DFT results

Mg₃Zn₃TeSe₅ [#157] was studied in revTPSS (remark: doubtful: it includes the strain energy of another functional's geometry), where its energy of mixing ΔE_mix (reference states: MgZnTe₂ and MgZnSe₂, both in space group P3m1) equals -11.98 meV atom⁻¹. Within HSE06, the (001) face of LiGaO₂ (lithium gallate) [#141] (10.7 Å thick film) is found to have an ionization potential (IP) of 6.75 eV.